Simulation summary

## monoclinic ZrO2 [P21/c], C on O's site next to interstitial H, charge 0, spin 1/2, on the O site with 3 Zr at a mean 2.09 Å, about C1 symmetry, nucleus: C with 1 H at 1.10 Å and 3 Zr at 2.20 to 2.33 Å, part of the defect and with the most spin
DD-PBE0 on HSE06 geometries results
remark: this charge is never the stable one
isotropic ¹³C hyperfine coupling a: 48.5 MHz
axial ¹³C hyperfine coupling b (A∥ = a + 2b): 62.7 MHz
net spin on the atom (in its Voronoi cell): 0.680 electrons

## Ti(C<sub>6</sub>H<sub>6</sub>)(NH<sub>3</sub>)* → Ti(NH<sub>3</sub>)* + C<sub>6</sub>H<sub>6</sub>* on N/Ti-terminated TiN(100)
optB88-vdW//rev-vdW-DF2 results
remark: this method puts whole depositions too far uphill
reaction energy (each species adsorbed separately): 1.43 eV

## amorphous InGaZnO<sub>4</sub>, O atom (bonded to 2 Ga and 1 Zn; 2.92 Å from the defect) at interstitial H (charge -1; as H on metal; nearest metals Zn at 1.6 Å, In at 2.0 Å, Zn at 2.5 Å, Zn at 2.5 Å and Ga at 3.0 Å)
HSE06 on r2SCAN geometries results
remark: such values missed their lab check; a learned potential made the glass; usually not the lowest form at this charge
quadrupole coupling C_Q of ¹⁷O: 5.63 MHz

## amorphous Ga<sub>2</sub>O<sub>3</sub>, Ga atom (bonded to 4 O; 2.96 Å from the defect) at an O vacancy holding one H (charge +1; as H on metal; the missing O was bonded to 3 Ga; nearest metals Ga at 1.9 Å, Ga at 2.2 Å, Ga at 2.3 Å, Ga at 3.3 Å and Ga at 3.7 Å)
r²SCAN results
remark: such values missed their lab check; a learned potential made the glass; the sign means little, as η is near 1
quadrupole coupling C_Q of ⁷¹Ga: -17.2 MHz
field-gradient asymmetry η: 0.93

## clean (100) surface of silicon with p(2×2) ordering of buckled dimers, Zr atom (in Cl2Zr; bonded to 2 Cl, and to 3 Si of the surface) of reacted ZrCl4 (split into Cl2Zr (on Si) and 2 × Cl (on Si)), surface coverage 0.85 nm⁻²
r2SCAN on r2SCAN+rVV10 geometries results
remark: other products may be lower
Bader charge of Zr (ground state): 1.88 e

## Y-doped antipolar o-Hf<sub>0.5</sub>Zr<sub>0.5</sub>O<sub>2</sub> (Pbca), Y on 6.25% of cation sites, 1.56% compensating and 1.56% uncompensated V_O as fractions of O sites, unstressed, disorder represented by a single Hf<sub>15</sub>Zr<sub>15</sub>Y<sub>2</sub>O<sub>62</sub> quasirandom cell
HSE06 on r2SCAN+rVV10 geometries results
remark: not checked against measurements
energy relative to the polar Pca21 phase: -3.4 meV per formula unit

## zinc- and silicon-codoped wurtzite AlN, with 16.7% and 16.7% of cation sites occupied, respectively, (0001) film, biaxial strain ε = -1%, one quasi-random cation arrangement in an Al<sub>32</sub>Zn<sub>8</sub>Si<sub>8</sub>N<sub>48</sub> cell
GGA-PBEsol results
remark: not checked against measurements
static permittivity perpendicular to c (at fixed strain): 8.88
static permittivity along c (at fixed strain): 10.18

## gaseous formaldehyde (HCHO), C atom (bonded to 2 H and O), isolated-molecule calculation
r2SCAN ΔSCF on r2SCAN+rVV10 geometries results
core-level C 1s binding energy (from the vacuum level, calibrated to one measured line): 294.64 eV
core-level C 1s binding-energy shift (relative to C bonded to 4 H in gaseous CH4): 3.80 eV
initial-state part of the C 1s shift (relative to C bonded to 4 H in gaseous CH4): 3.41 eV
final-state (screening) part of the C 1s shift (relative to C bonded to 4 H in gaseous CH4): 0.39 eV

## bare C54-TiSi2(001), Cl atom (bonded to Al, and to Ti of the surface; one of 3 alike) of intact adsorbed AlCl3, coverage 0.64 per nm²
r2SCAN on r2SCAN+rVV10 geometries results
remark: the thin slab distorts; the surface is metastable, as it has a lower form; at best metastable, as a reacted form is lower; a bond of the surface opens
Bader charge of Cl (ground state): -0.77 e
Bader charge of Cl (with the core hole, counting its charge): -0.09 e
adsorbate's gain of Bader electrons with the core hole (which overstates the charge transfer): 0.47
range of the initial-state Cl 2p3/2 shifts over the like atoms (highest less lowest): 0.15 eV

## adsorbate-free Ge(100) with p(2×2) dimer buckling, reaction GeH4 → GeH3* + H*, in-plane cell area 1.28 nm², pressure of the gas 10 Pa
transition-state theory on optB88-vdW//r2SCAN+rVV10 results
remark: r2SCAN+rVV10 missed its lab check on sticking probabilities; a lower path may exist
Arrhenius activation energy of the reaction from the adsorbed state (250 °C): 0.56 eV
log10 of the rate constant of the reaction from the adsorbed state in s⁻¹ (250 °C): 6.8
log10 of the reverse rate constant in s⁻¹ (250 °C): -0.9
log10 of the forward rate per site in s⁻¹, ignoring the reverse reaction (250 °C): -0.8

## monoclinic (P21/c) ZrO<sub>2</sub> with Sc on 6.25% of cation sites and F on 3.12% of anion sites, unstressed, disorder represented by a single Zr<sub>30</sub>Sc<sub>2</sub>O<sub>62</sub>F<sub>2</sub> quasirandom cell
r²SCAN results
mean static permittivity (at fixed strain): 19.6
lowest principal static permittivity (at fixed strain): 16.4
middle principal static permittivity (at fixed strain): 20.5
highest principal static permittivity (at fixed strain): 21.7

## gas-phase reaction Rh(C5Me5)(chd) + NH3 → Rh(NH2)(chd) + C5Me5H, chd: 1,3-cyclohexadiene
PBE0-D3(BJ) results
remark: not checked against measurements; the saddle lies below the separated products; the barrier from the reactants' complex may be much higher
activation enthalpy at 298 K (one step, from separated reactants): 176.9 kJ/mol
activation entropy at 298 K and 1 bar (one step, from separated reactants): -160 J/(mol K)

## interstitial-type H defect near the boundary of non-crystalline HfO<sub>2</sub> on non-crystalline InGa<sub>3</sub>Zn<sub>2</sub>O<sub>8</sub>, distance to interface 1 = 4.9 Å, in a-InGa<sub>3</sub>Zn<sub>2</sub>O<sub>8</sub>, CN(O) = 1 at q = +1, CN(Ga) = 1 and CN(Zn) = 1 at q = -1, E<sub>F</sub> - E<sub>VBM</sub>(a-InGa<sub>3</sub>Zn<sub>2</sub>O<sub>8</sub>) = 0, μ referenced to H<sub>2</sub> molecules
HISS results
remark: one site in one model; not checked against measurements
formation energy (charge -1): 4.54 eV

## gas-phase formation of GaClF2 and AlCl2F from GaF3 and AlCl3 via ligand exchange
CCSD(T)//ωB97X-D3(BJ) results
remark: not checked against measurements
reaction enthalpy at 298 K: -60.2 kJ/mol

## the reaction AlF3* → AlF2* + F* on Mo(111)
r2SCAN+rVV10//rev-vdW-DF2 results
remark: the same calculation in rev-vdW-DF2 missed its lab check
activation barrier from the adsorbed reactant: 1.03 eV
energy of the transition state relative to the gas-phase reactant: -2.80 eV

## gaseous TaF4(NEt2)
PBE0-D3(BJ) results
shortest Ta-F distance (centre to ligand): 1.870 Å
longest Ta-F distance (centre to ligand): 1.889 Å
Ta-N distance (centre to ligand): 1.915 Å
intrinsic atomic orbital charge on the central Ta: 2.08 e
Bader charge on the central Ta: 3.10 e

## TaSi<sub>2</sub> (tantalum disilicide) [P6<sub>2</sub>22, hexagonal], F<sub>i</sub> diffusion
r2SCAN+rVV10 on rescaled r2SCAN geometries results
remark: not checked against measurements
migration barrier for diffusion in three dimensions (without zero-point energy): 0.60 eV
migration barrier for diffusion in three dimensions (with zero-point energy from r2SCAN): 0.58 eV

## gas-phase bond cleavage in Ga(GeH<sub>3</sub>)Cl<sub>2</sub>⁺ yielding neutral Cl and a rearranged isomer of Ga(GeH<sub>3</sub>)Cl⁺
ωB97M-V//ωB97X-D3(BJ) results
remark: not checked against measurements
dissociation energy at 0 K: 0.85 eV

## interstitial H in amorphous Ga-Zn oxide (Ga:Zn = 2:1), 168-atom sample no. 2, Fermi level at the conduction band minimum, against ½H2
HSE results
remark: a learned potential made the glass; not checked against measurements
formation energy at the most stable site (charge +1): -0.51 eV
formation energy at the most stable site (charge -1, counting only the hydride at -1): 0.22 eV

## InN (indium mononitride), oxygen-on-nitrogen substitution, defects of charge +1 at 1×10²⁰ cm⁻³, no scattering by free electrons or holes, mean over crystal directions
HSE06 (partly with r2SCAN force constants) + T-matrix and Boltzmann transport results
remark: the same calculation in r2SCAN missed its lab check on dopants that give free carriers
lattice thermal conductivity at 300 K (with only the defect's mass change): 132 W/(m K)

## YAl<sub>3</sub>N<sub>4</sub> [Cm, monoclinic], arsenic-on-aluminum substitution, atomically ordered alloy, substitution at the 2a Wyckoff site, 4 neighbouring N atoms, average site–N distance 1.96 Å
r²SCAN results
Bader charge of the As atom (defect charge +2): 2.17 e
Bader charge of the As atom (defect charge 0): 1.22 e
Bader charge of the As atom (defect charge -2): 0.16 e
Bader charge of the As atom (defect charge -3): -0.36 e

## SiFCH3* → SiCH3* + F* step on the Si-terminated RhSi(011) slab (MnP prototype, axes b < a < c)
RPBE//rev-vdW-DF2 results
activation barrier from the adsorbed reactant: 0.37 eV

## F⁻ attack on a Si(OH)<sub>3</sub>-OSiH<sub>3</sub> cluster representing SiO<sub>2</sub> with Si–O bond rupture in aqueous medium, associative attack at 1 molar etchant, with 6 more water molecules included explicitly
ωB97M-V/C-PCM//B3LYP-D4 results
remark: this method missed its lab check
Gibbs energy barrier at 25 °C (largest rise from the reactants or any minimum reached first): 58.2 kJ/mol
log10 of the Eyring rate per bond in s⁻¹ (25 °C, 1 mol/L of etchant): 2.6

## gaseous RhOI2, name: diiodooxorhodium
PBE0-D3(BJ)//ωB97X-D3(BJ) results
remark: not checked against measurements
vertical ionization energy: 9.08 eV
adiabatic ionization energy (the cation is rearranged): 9.40 eV
adiabatic electron affinity: 3.42 eV

## sapphire (aluminum(III) oxide), hydrogen interstitial, most favourable atomic arrangement for each defect charge
HSE results
remark: not checked against measurements
transition level above valence band (+1/-1): 5.50 eV
pressure coefficient of the transition level's height above the valence band (+1/-1): 6 meV/GPa
pressure coefficient of the transition level's depth below the conduction band (+1/-1): 45 meV/GPa

## shorted FeCAP made of (001)-oriented Pca21 Hf<sub>0.5</sub>Zr<sub>0.5</sub>O<sub>2</sub> and (111)-oriented, titanium-terminated TiN electrodes, 8 cation planes thick, ordered alloy, rock-salt TiN strained to fit the film, abrupt single-domain model, polarization counted from cubic fluorite, with 1/2 N added for each outermost cation at its top interface, at the top electrode
PBEsol with a finer k-mesh on r2SCAN+rVV10 geometries results
remark: the same calculation in r2SCAN+rVV10 missed its lab check; a band edge is near the Fermi level in r2SCAN+rVV10, so carriers may spill into the film; includes any change in the interface's bonding
change in the electron barrier on polarization switching (pointing away from the electrode minus toward it): 0.68 eV

## V2GaC [P63/mmc]
r2SCAN + Boltzmann transport results
remark: this method missed its lab check
electron mean free path at 295 K, as ρλ over the phonon-limited resistivity (along a): 5.67 nm
electron mean free path at 295 K, as ρλ over the phonon-limited resistivity (along c): 4.53 nm
current-weighted electron mean free path at 295 K (along a): 6.21 nm
current-weighted electron mean free path at 295 K (along c): 5.03 nm

## Ruddlesden-Popper Sr2TiO4 with 4 Pb for Sr in 4 formula units, lowest arrangement found, stress-free, space group P21/m
DD-PBE0 on r2SCAN+rVV10 geometries results
remark: not checked against measurements
calculated band gap: 3.54 eV

## initially unmodified, bare monoclinic HfO<sub>2</sub>(-111) in which 3.1 O per square nanometre have each given way to 2 F, reaction O(surface) + F2(g) → 2 F(surface) + 1/2 O2(g), 1.31 nm² supercell
rev-vdW-DF2//r2SCAN+rVV10 results
remark: not checked against measurements
mean reaction energy (from zero up to this coverage): -5.08 eV

## antipolar orthorhombic HfO<sub>2</sub> (space group Pbca) in which lanthanum and cerium substitute for 6.25% and 3.12% of the cations, respectively, and 1.56% of the oxygen sites are left empty to compensate, unstressed, disorder represented by a single Hf<sub>29</sub>La<sub>2</sub>CeO<sub>63</sub> quasirandom cell
GGA-PBEsol results
remark: not checked against measurements
shortest edge of the pseudocubic cell: 5.036 Å
middle edge of the pseudocubic cell: 5.113 Å
longest edge of the pseudocubic cell: 5.251 Å

## Al<sub>2</sub>O<sub>3</sub>/GaN(0001) interface, Al atom (bonded to 4 O at 1.86 to 2.05 Å; 1.7 Å from the defect's centre; 4.1 Å into the amorphous Al2O3 from the interface at the Ga face (0001) of GaN) at an O vacancy (charge 0; 3.6 Å into the amorphous Al2O3 from the interface at the Ga face (0001) of GaN) in a stack
HSE results
remark: one small model of the interface; the glass has partly ordered
intrinsic-atomic-orbital (IAO) charge of Al (ground state): 0.86 e

## RuAl (ruthenium monoaluminide) [Pm-3m, cubic], uniaxial tension along [111] superimposed on a constant hydrostatic pressure of 8 GPa, other stress components relaxed, stress and strain relative to the hydrostatic state
r²SCAN results
remark: run without spin, though a magnetic state lies lower at the highest stress; past the first instability in r2SCAN
distance between the Ru-Al neighbours that the load stretches most (at 30% tensile strain): 3.319 Å